DFT results

r²SCAN ΔSCF on r²SCAN+rVV10 geometries gives a surface Hf atom (bonded to 4 O and 2 F, and to F of the adsorbate; 0.9 Å below the adsorbate-free surface's top heavy atom) beside intact adsorbed MoF6 on fluorinated monoclinic HfO2(001) with 7.6 × 10¹⁴ bridging F atoms/cm² (coverage 0.95 per nm²) (remark: its lab check passed, but had no case like this; one of several forms of this termination; the surface is metastable, as it has a lower form; partly dissociated, with a bond stretched by over 18%; at best metastable, as a reacted form is lower; less sure for a transition metal in a compound) a ΔE_B(Hf 4f7/2) relative to the substrate line of 0.28 eV, an initial-state contribution to the Hf 4f7/2 core-level shift relative to the substrate peak of -0.04 eV and a screening component of the substrate-referenced hafnium 4f7/2 binding-energy shift of 0.32 eV.
DFT (r2SCAN) gives an O atom (bonded to 2 In and 2 Zn; 3.02 Å from the defect) at an O vacancy (charge +2; the missing O was bonded to 2 In and 2 Zn; nearest metals In at 2.4 Å, In at 2.7 Å, Zn at 2.7 Å, Zn at 2.7 Å and Zn at 2.7 Å) in amorphous ternary oxide containing indium and zinc in a mole ratio of 1 to 1 (remark: not checked against measurements; a learned potential made the glass; without the cell's charged background, about 0.2 eV higher per unit of positive charge; with the core hole its sign may differ) an initial-state chemical shift of the O 1s binding energy from its mean in the defect-free film of 0.41 eV and an initial-state O 1s core-level binding energy shift relative to the same atom in the defect-free structure of 0.21 eV.
LAK on r²SCAN geometries gives heavily Te-doped AlN (P6₃mc) at a doping level of 6.7×10²⁰ cm⁻³ (1.39% of N replaced) (periodic array of neutral dopants, at the undoped r2SCAN lattice, site symmetry m, no spin-orbit coupling) (remark: not checked against measurements; other states lie between the host-like edges) a theoretical Δ(E_C − E_V) on doping for the host-like band edges of 0.082 eV.
r²SCAN-D4/SMD//B3LYP-D4 predicts that hydrolysis of the Ge–Si bond in the SiGe cluster model Ge(SiH3)(OH)2-SiH3 by H2O in aqueous solution (4 further explicit waters, in pure water, associative path) (remark: this method missed its lab check) has a G_rel of the reactant complex (RC) at 25 °C, with the infinitely separated reactants set to zero of 9.3 kJ/mol, a relative free energy ΔG of the adduct IM1 at 25 °C (separated reactants taken as zero) of 71.3 kJ/mol, a free energy of the second transition state (Ge–Si bond breaking) relative to the isolated reactants at 25 °C of 140.2 kJ/mol, a Gibbs free energy change at 25 °C from the separated reactants to the second intermediate, with the bond broken and a new group bonded to the central atom of 134.3 kJ/mol, a TS3 free energy referenced to the free reactants (H transfer, 25 °C) of 128.4 kJ/mol and a Gibbs free energy of the product complex relative to the separated reactants at 25 °C of -13.6 kJ/mol.
RPBE//r²SCAN+rVV10 predicts that the etch step (*N)2(*NH)Si(OH) + HF(g) + H2O(g) → (*N)(*NH)SiF(OH) + *NH + H2O(g) (HF breaking the Si-N back bond (to *N), with H2O as the proton's relay) on β-Si3N4(0001) with 6.0 × 10¹⁴ OH/cm² and 6.0 × 10¹⁴ NH/cm² (1.50 nm² cell) (remark: r2SCAN+rVV10 missed its lab check on barriers; a higher saddle may lie on the way; the saddle covers only a later part of the step; the saddle covers only part of the step; the surface is metastable, as it has a lower form) has an activation energy of the reverse reaction starting from the adsorbed products of 0.38 eV.
ωB97X-D3(BJ) gives the metathesis reaction Mo(CH3)3F3 + Al(CH3)3 → Mo(CH3)4F2 + Al(CH3)2F in the gas phase a new Mo–C bond length in the first product of 2.16 angstrom, a Mayer bond order (MBO) of the newly formed Mo–C bond in the first product of 1.05, a Hirshfeld charge of Mo in the first product of 0.84 e, a length of the new aluminum–fluorine bond in the second reaction product of 1.67 angstrom, a Mayer bond order (MBO) of the newly formed Al–F bond in the second product of 1.06 and a Hirshfeld charge at the Al center of the second product of 0.65 e.
HSE06 ΔSCF on r²SCAN geometries gives an O atom (of a hydroxyl; neighbours Zn at 2.00 Å (which has 4 O), Zn at 2.01 Å (4 O), In at 2.24 Å (3 O); H at 1.006 Å; 1.01 Å from the defect) at interstitial H (charge -1; as a hydroxyl; nearest metals Zn at 2.3 Å, Zn at 2.4 Å, Zn at 2.4 Å, In at 2.7 Å and Zn at 2.8 Å) in amorphous ternary oxide containing indium and zinc in a mole ratio of 1 to 3 (remark: a learned potential made the glass; it may ionize in a larger cell; metals trap two of the electrons, and in HSE06 such forms are almost never as stable as charge +1; includes a lasting rearrangement of the glass; without the cell's charged background, about 0.2 eV higher per unit of positive charge) a core-electron binding energy shift ΔCEBE of O 1s from the O mean in the defect-free film of 1.06 eV.
hybrid DFT (HSE06) gives Au on Sn's site in rutile SnO2 [P42/mnm] (charge 0, spin 1/2, about C2h symmetry, nucleus: Sn with 6 O at 2.05 to 2.07 Å, 5.73 Å from the atom with the most spin, mean of 4 alike) (remark: the isotropic part lacks core polarization) a smallest-magnitude principal value of the ¹¹⁹Sn hyperfine tensor of 6.44 MHz, a principal ¹¹⁹Sn hyperfine coupling constant of intermediate magnitude of 6.84 MHz and a principal ¹¹⁹Sn hyperfine coupling constant of largest magnitude of 7.26 MHz.